{"compound": "LiO2Sc", "space_group": "I41/amd", "method": "HSE", "computed minimum vertical gap between the valence and conduction bands [eV]": 5.86, "crystal density [g/cm3]": 3.43, "formation energy ΔEcp relative to the most competing phases [meV/atom]": -62}
{"compound": "Cu2SiTe3", "space_group": "Cc", "system": "(010) face", "method": "r²SCAN+rVV10", "remark": "a learned potential puts a cut that couldn't be used 0.06 J/m² lower", "electron affinity χ from a semilocal functional [eV]": 4.20, "semi-local DFT ionization potential (IP) [eV]": 4.61}
{"compound": "ErGaPt", "space_group": "Pnma", "method": "r²SCAN", "mean atomic volume [Å³/atom]": 18.9}
{"compound": "inverse perovskite InNSc3", "system": "H at an interstitial site", "method": "r²SCAN", "binding energy (BE) of one additional H atom [eV]": -0.27, "lattice volume expansion due to a single hydrogen interstitial [Å3]": 1.0, "change in total magnetic moment of the cell on adding one H atom [μ_B]": 0.00}
{"compound": "WOs3", "space_group": "P63/mmc", "method": "r²SCAN", "mean atomic volume [Å³/atom]": 14.4}
{"compound": "Pb4SnTeS4", "space_group": "R3m", "method": "r²SCAN", "mean atomic volume [Å³/atom]": 27.7}
{"compound": "BiCo13La6", "space_group": "I4/mcm", "method": "r²SCAN", "net magnetic moment μ [Bohr magnetons per atom]": 1.01}
{"compound": "X2-Sc2SiO5", "space_group": "C2/c", "experiment": "density 3.49 g/cm³", "method": "r²SCAN+rVV10", "crystal density [g/cm3]": 3.54, "formation energy ΔEcp relative to the most competing phases [meV/atom]": 16, "cohesive energy Ec [eV atom⁻¹]": 7.04}
{"compound": "InSbS", "space_group": "C2/m", "method": "G0W0 from r²SCAN (with r²SCAN's spin-orbit coupling added)", "computed G0W0+SOC direct band gap [eV]": 1.95, "computed energy of the minimum direct gap above Eg in G₀W₀ with SO coupling [eV]": 0.36}
{"compound": "ordered Sr0.75Ca0.25O", "space_group": "Pm-3m", "method": "TDDFT on the F centre (PBE0, in an embedded cluster)", "mean F-center absorption energy (TDDFT) [eV]": 3.24, "lowest F-center absorption energy (TDDFT) [eV]": 3.24, "F-center band splitting (TDDFT) [eV]": 0.00}
{"compound": "ClGdH2", "space_group": "R-3m", "method": "HSE", "computed minimum vertical gap between the valence and conduction bands [eV]": 2.87}
{"compound": "HfPtGe", "space_group": "Pnma", "method": "r²SCAN", "elongation of the equilibrium crystal shape": 1.07, "equilibrium crystal shape (ECS) flatness": 1.08, "percentage of total facet area from the dominant form in the equilibrium morphology [%]": 31.8, "⟨γ⟩_Wulff [J m-2]": 1.65, "5 nm particle formation energy [eV atom⁻¹]": -0.737, "sphericity of the equilibrium crystal shape": 0.93}
{"compound": "Cu2HgO4", "space_group": "P-1", "method": "r²SCAN", "mean atomic volume [Å³/atom]": 13.2}
{"compound": "O6Si2Ti", "space_group": "C2/c", "system": "In dopant on a Ti site", "method": "the study of a defect (r²SCAN, against HSE06's band edges, with one trapped carrier's self-interaction removed)", "defect formation enthalpy at mid-gap EF under the growth conditions most favourable to the defect [eV]": 1.11, "defect formation energy at mid-gap on the lowest-energy site under the most favorable growth conditions [eV]": 1.11}
{"compound": "Ba2IrO5", "space_group": "Pnma", "method": "r²SCAN", "crystal density [g/cm3]": 7.53, "formation energy ΔEcp relative to the most competing phases [meV/atom]": -19, "cohesive energy Ec [eV atom⁻¹]": 5.24}
{"compound": "ZrTi2Al", "space_group": "Amm2", "method": "r²SCAN", "K0 [GPa]": 102}